[PET-OMat-S (machine-learned potential)] Zn4Pd2AuPt in #47: volume = 14.9 Å³ per atom